First-principles data

## TiGe(0001) surface [P63/mmc], slab thickness = 15.2 Å
DFT (LDA) results
work function: 4.6 eV

## MoCo2B4, (001) film, about 12 Å thick, with Fe for the outermost Co
DFT-PBEsol results
work function: 4.7 eV

## MnP-type PtGe(010) surface [Pnma], slab thickness = 5.5 Å
revPBE results
work function: 4.5 eV

## hexagonal FeGe(10-10) surface [P6/mmm], slab thickness = 5.7 Å
DFT-PBE results
work function: 4.4 eV

## Ir2Co3(001) surface [Immm], slab thickness = 6.5 Å
DFT (LDA) results
work function: 4.9 eV

## K2WCl6(111) surface [Fm-3m], slab thickness = 17.3 Å
DFT-PBE results
work function: 4.2 eV

## NiCu5(100) surface [C2/m], slab thickness = 6.1 Å
DFT-PBE results
work function: 4.8 eV

## NbTa [Cmmm], (100) surface, 9.8 Å film
DFT-PBEsol results
work function: 3.7 eV

## HfTi3 [P4/mmm], (110) surface, 10.6 Å film
DFT-PBEsol results
work function: 4.1 eV

## C54 TiSi2(001) surface [Fddd], slab thickness = 4.3 Å
DFT-PBE results
work function: 4.0 eV
lab value: TiSi2 (Fddd): work function = 3.95 eV

## TiNbCN [P3m1], (11-20) surface, 5.9 Å film
DFT-PBEsol results
work function: 3.7 eV

## TiPdSi2 [P21/m], (010) surface, 3.5 Å film
PW91 results
work function: 4.4 eV

## Fe4Co(100) surface [C2/m], slab thickness = 10.4 Å
DFT-PBEsol results
remark: doubtful
work function: 4.7 eV

## Mg4PdZn(100) surface [C2/m], slab thickness = 15.1 Å
DFT-PBEsol results
work function: 2.6 eV

## TiTaAl4(010) surface [Amm2], slab thickness = 7.8 Å
revPBE results
work function: 4.2 eV

## HfTiSi4(010) surface [Amm2], slab thickness = 3.6 Å
DFT-PBE results
work function: 4.5 eV

## In2PAs(11-20) surface [R-3m], slab thickness = 9.8 Å
DFT (LDA) results
work function: 4.7 eV

## Al6As3SbP2(010) surface [Cm], slab thickness = 6.0 Å
DFT-PBE results
remark: doubtful
work function: 4.8 eV

## W3MoSi8 [Immm], (010) surface, 3.9 Å film
DFT-r2SCAN results
work function: 4.6 eV

## gamma′-TaCo3(111) surface, slab thickness = 10.4 Å
DFT-PBEsol results
work function: 5.0 eV

## Ni2SSe(11-20) surface [P-6m2], slab thickness = 5.4 Å
DFT-PBE results
work function: 5.0 eV

## L11 NiCu(10-10) surface [R-3m], slab thickness = 5.7 Å
DFT-PBEsol results
work function: 4.9 eV

## Nb4N5(001) surface [I4/m], slab thickness = 4.3 Å
DFT-PBE results
work function: 3.2 eV

## PdTa2S4Se2 [C2/m], 2D form, 1L
DFT (LDA) results
work function: 5.7 eV

## TiMoC2 [R-3m], (11-20) surface, 6.1 Å film
WC results
work function: 4.0 eV

## YIn3, slab model of the (111) surface, ca. 11 Å thick, outermost indium exchanged for palladium
DFT-PBEsol results
work function: 3.4 eV

## YPtSb [F-43m], (110) surface, 9.2 Å film
LAK results
work function: 3.6 eV

## Mg2Sn2As3(11-20) surface [R3m], slab thickness = 4.1 Å
DFT-r2SCAN results
work function: 4.8 eV

## Pt2Ni [P-3m1], (0001) surface, 6.5 Å film
WC results
work function: 5.5 eV

## HfZrN2(10-10) surface [R-3m], slab thickness = 5.5 Å
DFT-r2SCAN results
work function: 3.9 eV

## 1T-TiSSe, 2D form, 5-layer slab
rVV10 results
work function: 5.6 eV

## Ag [Fm-3m], (001) surface, 8.1 Å film
DFT-PBEsol results
work function: 4.3 eV
lab value: work function = 4.64 eV (fcc, single crystal, (001) face)